DFT results

Crystal, Space group, Case, Functional, Remark, Result
Si(100)-2×1 saturated with one NH2 and one H per dimer (NH2 groups aligned on one side of the row), -, "band of the rock of NH2 bonded to Si (3 modes per cell) at the reacting site before the step N-H* + SiMe3(NMe2) → N-SiMe3* + HNMe2, 1.2 nm² supercell", PBEsol, "not checked against measurements; rough, from few k-points", IR intensity per cell summed over both in-plane directions 280 km/mol
gas-phase ligand exchange RhCp(CO)2 + Al(CH3)3 → Rh(CH3)(CO)2 + Al(CH3)2Cp, -, -, ωB97M-V//ωB97X-D3(BJ), not checked against measurements, enthalpy change of the reaction at 298 K 149.8 kJ mol⁻¹; Gibbs free energy of reaction at 100 °C and 1 bar 141.6 kJ mol⁻¹; Gibbs free energy of reaction at 200 °C and 1 bar 139.4 kJ mol⁻¹; Gibbs free energy of reaction at 300 °C and 1 bar 137.3 kJ mol⁻¹; Gibbs free energy of reaction at 400 °C and 1 bar 135.1 kJ mol⁻¹
interstitial H near the interface of nitrided SiO2 on 4H-SiC(11-20), -, "5.5 Å from interface 1 in a-SiO2, bonded to 1 O for q = +1 and to 1 Si for q = -1", HSE06, one site in one model; its depth differs with its charge; this method missed its lab check, "(+1/-1) charge transition level above the VBM of 4H-SiC 1.94 eV; +1/-1 charge-transition level with respect to the 4H-SiC CBM, positive below it 1.19 eV; +1/-1 CTL referenced to the VBM of amorphous SiO2 4.50 eV; E_CBM(a-SiO2) − ε(+1/-1) 2.97 eV"
GaAs (gallium(III) arsenide), -, "interstitial hydrogen next to a gallium vacancy, charge 0, spin 1, about Cs symmetry, nucleus: As with 3 Ga at 2.44 to 2.47 Å, 3.68 Å from the atom with the most spin", PBEsol on HSE06 geometries, the ground state is unsure; not a gapped ground state in this method, spin-up minus spin-down electron count in the atom's Voronoi cell 0.123 electrons
α-cristobalite SiO2 (101) with silanol number αOH = 4.9 nm⁻² (single silanols), -, "Mg atom (in C6H18HfMgN3O; bonded to O and N, and to 2 O of the surface) of the adsorbed product of the step Mg-O-H* + Hf(NMe2)4 → Mg-O-Hf(NMe2)3* + HNMe2 (earlier: MgCp2 binds at O-H and loses Cp as CpH, then H2O replaces the grafted group's Cp with OH, releasing CpH), adsorbed at a surface density of 0.61 × 10¹⁴ per cm²", PBEsol ΔSCF on r2SCAN+rVV10 geometries, "its lab check passed, but had no case like this; its calibration, in a metal, may not carry over; the product may have lower forms", "Mg 2p3/2 binding energy (referenced to the vacuum level of the adsorbate-free surface, calibrated to one measured line) 55.56 eV"
a-In-Ga-Zn-O (In:Ga:Zn = 1:2:1) containing an H_i defect, -, averaged over sites, HISS, "a learned potential made the glass; not checked against measurements; leaves out levels buried in the valence band, so may be too shallow; some of its traps are shallow in r2SCAN, and may ionise in a larger cell", "filled Kohn-Sham defect level relative to the conduction band minimum (charge -1, as a hydroxyl beside two trapped electrons) -1.66 eV"
elementary step SiH3CH3* + * → CH3* + SiH3* on Si-terminated NbSi2(10-12), -, -, harmonic transition-state theory on r2SCAN+rVV10//rev-vdW-DF2, the same calculation in rev-vdW-DF2 missed its lab check on barriers, log10 of the forward rate coefficient in s⁻¹ at 200 °C -0.7; log10 of the forward rate coefficient in s⁻¹ at 300 °C 1.6; log10 of the forward rate coefficient in s⁻¹ at 400 °C 3.3; base-10 logarithm of the per-site reverse rate constant in s⁻¹ at 300 °C and unit coverages -2.4; log10 of the reactive uptake coefficient per gas-surface collision at T = 300 °C -7.2
Ag impurity at the coincidence-matched Cu(111)/bilayer-graphene heterointerface, -, "substituting on the most open Cu site, one solute atom per 0.66 nm², matched at 12:13 surface cells, rotated by 16.1°, graphene strained by -1.5% and -1.5%", r2SCAN+rVV10, "not checked against measurements; an idealized interface, with no sites tried inside the graphene", energy of the segregated solute minus that of the solute on a substitutional site in bulk Cu -0.55 eV
Mg-substituted wurtzite ZnO (50% cation-site substitution), -, "zero stress, one Zn24Mg24O48 special quasirandom structure (SQS)", r2SCAN+rVV10, -, average QTAIM atomic charge of Zn 1.27 e; average QTAIM atomic charge of Mg 1.73 e; average QTAIM atomic charge of O -1.50 e
β-Si3N4(0001) with 6.0 NH2 and 6.0 NH per nm², -, "band of the symmetric C-H stretch of CH3 bonded to Si (2 modes per cell) at the reacting site after the step N-H* + SiMe3Cl → N-SiMe2Cl* + CH4, 1.5 nm² cell", PBEsol, "not checked against measurements; the product may have lower forms; rough, from few k-points", IR intensity per cell summed over both in-plane directions 28 km/mol
aqueous reaction with reactants H2O2 and SnH3(GeH3) and products H2O and SnH3(OGeH3), -, "solutes in molecular (undissociated) form, 1 M in pure water, implicit solvation only", LC-ωPBE-D3(BJ)/SMD//B3LYP-D4, checked against only a few measurements, ΔG of reaction (25 °C) -330.4 kJ mol⁻¹
ZnMe2 adsorbed on bare Mo(110), -, "coverage 0.89 per nm², reacted: split into ZnCH3 (on Mo) and CH3 (on Mo), 1 Zn-C bond opened", vdW-DF2, the same calculation in r2SCAN+rVV10 missed its lab check; other products may be lower, E_ads for reactive adsorption from the gas phase (negative if exothermic) -1.45 eV
baddeleyite-type hafnium dioxide, -, "technetium atom occupying a hafnium lattice site, spin magnetic moments of 0 and 1 μB in charge states +3 and +2, respectively", HSE06, the host itself traps this carrier about as well, charge-state transition level (+3/+2) referenced to the VBM 0.42 eV; charge-state transition level (+3/+2) under the CBM 5.30 eV
the reaction CO* → C* + O* on Si-terminated PtSi(011) (axes b < a < c), -, -, r2SCAN+rVV10//rev-vdW-DF2, the same calculation in rev-vdW-DF2 missed its lab check; the surface itself rearranges; a much lower path may exist, "forward activation barrier from the adsorbed reactant 2.41 eV; transition-state level on the energy profile, with the gas-phase reactant as zero 1.63 eV"
Ru (ruthenium metal), P6_3/mmc, Hf substituting for Ru at the I1 intrinsic stacking fault on (0001), PBEsol on r2SCAN geometries, not checked against measurements, "E_seg at the site nearest the fault plane, negative for binding -0.372 eV"
"freestanding (100)-oriented ZrO2 thin film 6 cation layers thick, cut from the ferroelectric orthorhombic Pca2_1 phase", -, "polar c axis, coverage of 4 H2O per 26 Å² on each face", one-shot HSE06 on r2SCAN+rVV10 orbitals and geometries, not checked against measurements; some molecules are loosely bound and turn easily; sensitive to the arrangement of H; the k-mesh can miss a band edge, higher of the two faces' vacuum levels minus the valence band edge energy 8.13 eV; ionization energy of the surface with the lower vacuum level 6.57 eV; χ (face with higher E_vac) 2.47 eV; EEA on the low-vacuum-level side of the slab 0.92 eV; calculated band gap (counting any surface states) 5.65 eV
the gas-phase ion-pair formation e⁻ + NbF3 → NbF2⁺ + F⁻ + e⁻, -, -, B2GP-PLYP-D3(BJ)//ωB97X-D3(BJ), not checked against measurements; a ground state's spin is unsure, 0 K thermochemical limit for the reaction 10.40 eV
H adatom on Rh(111) precovered with 4.0 CO per nm², -, 1.01 nm² surface supercell, RPBE//rev-vdW-DF2, the same calculation in rev-vdW-DF2 missed its lab check on clean surfaces, formation energy w.r.t. H2 gas -0.33 eV; adsorption energy penalty vs. the clean surface (positive = weaker binding) 0.04 eV
interstitial H near the a-HfO2/a-SiO2 interface, -, "d = 2.1 Å into a-SiO2 from interface 1, configuration 1 O at q = +1 and 1 Hf + 1 Si at q = -1, EF − EV(a-HfO2) = 0, H2-molecule chemical potential", HISS, one site in one model; not checked against measurements, formation energy for a defect charge of +1 -3.88 eV
ZnInGaO4 (indium gallium zinc oxide), R3m, "phosphorus atom occupying a zinc lattice site, ordered host, defect charge +3, defect density 1E20/cm³, carrier scattering of phonons omitted, direction-averaged", PBEsol (partly with r2SCAN force constants) + T-matrix and Boltzmann transport, "the same calculation in r2SCAN missed its lab check on dopants that give free carriers; the defect's scattering is probably a little low; the real, disordered material conducts heat much less well", lattice thermal conductivity κL at 200 K 24.6 W/mK; lattice thermal conductivity κL at 400 K 12.2 W/mK; lattice thermal conductivity κL at 600 K 8.21 W/mK
dissociation of adsorbed CH2CH into adsorbed CH2C and H on the N/Ti-terminated TiN(100) surface, -, -, rev-vdW-DF2, not checked against measurements, reaction energy with each species adsorbed separately 0.81 eV
the second intermediate in the aqueous cleavage of the Ge-O bond of Ge(OH)2F-OGe(OH)3 (a cluster model of GeO2) by H3PO4, -, "3 further explicit waters, etchant at 1 mol/L, associative path; at this point: adduct", ωB97M-V/SMD//B3LYP-D4, -, Wiberg bond index (WBI) for the Ge-O bond to the departing group 0.36; IAO charge on the central Ge atom 1.80 e; IAO-derived partial atomic charge on the O being displaced -0.80 e
"Pca2₁ Hf0.5Zr0.5O2 with 6.25% Y on cation sites, compensated by vacancies on 1.56% of O sites", -, "unstressed, one Hf15Zr15Y2O63 special quasi-random structure, single-domain, long axis labelled 1, positive 3 along the polarization relative to the fluorite parent phase", PBEsol, not checked against measurements, e33 piezoelectric coefficient -1.32 C m⁻²; e31 piezoelectric coefficient -1.22 C m⁻²; e32 piezoelectric coefficient -1.48 C m⁻²; e15 piezoelectric coefficient -0.19 C m⁻²; e24 piezoelectric coefficient 0.69 C m⁻²
Zn substituting for Si at the (112)[1-10] symmetric tilt grain boundary in C11b MoSi2, -, 1.22 solute atoms per nm², r2SCAN, not checked against measurements, segregation energy from the same sort of site in bulk MoSi2 (negative if bound) at the most stable site -0.26 eV